First-principles data

Formula & Space group & Case & Method & Remark & Result & measured \\
\hline
Al2PAs & R3, no. 146 & C_P (site 1 of 2), sublattice concentration 1/8 & rev-vdW-DF2 & - & theoretical largest spacing between adjacent energy levels near the Fermi level 0.688 eV; theoretical energy gap between occupied and unoccupied states 0.000 eV & - \\
wurtzite ZnO & P63mc & - & DFT (r2SCAN) & - & C44 38.09 GPa; isotropic Poisson ratio (VRH) 0.372; isotropic aggregate VP 6.002 km s⁻¹; vt (polycrystal) 2.709 km s⁻¹; Debye temperature derived from elastic moduli 399.4 K & C44 = 42.5 GPa (hexagonal, single crystal, 293 K), Poisson's ratio = 0.351 (ceramic, 298 K, 0.5% porosity), longitudinal speed of sound = 6.4 km/s (hexagonal, point group 6mm, single crystal, extensional mode), transverse speed of sound = 2.833 km/s (wurtzite, single crystal, 293 K, Hill average from single-crystal constants, ultrasonic pulse), Debye temperature = 416 K (wurtzite, calorimetric, low-temperature limit) \\
Mg3SSe2 & Immm, no. 71 & (100) surface plane, 3.8 Å thick & HSEsol & - & theoretical E_gap 2.99 eV & - \\
TaRuFeAl & F-43m, no. 216 & (110) surface plane, 4.2 Å thick & DFT (PBEsol) & doubtful & work function Φ 4.57 eV & - \\
BeZnTe2 & Cm & (010) surface, 8.2 Å film & PBEsol+D3(BJ) & - & valence band maximum below the vacuum level 5.32 eV & - \\
rubidium copper trichloride & I4/mmm, no. 139 & (100) surface plane, 6.8 Å thick & DFT (r2SCAN) & - & mean nearest-neighbour distance 2.427 Å; slab thickness d between the centres of the outermost atoms 6.486 Å; shortest interatomic distance 2.151 Å & - \\
Pd5HgAs & P4/mmm, no. 123 & Cu_Pd (12-fold site), sublattice concentration 1/20 & optB88-vdW & doubtful: it includes the strain energy of another functional's geometry & ΔE_sub 0.22 eV & - \\
RuPt2CuAl2 & P-4m2, no. 115 & V_Al⁰ (site 2 of 2), supercell of 24 atoms & hybrid DFT (HSE06) & - & electronic DOS in a window of about ±0.4 eV centered on the Fermi energy 0.511 states/eV per atom & - \\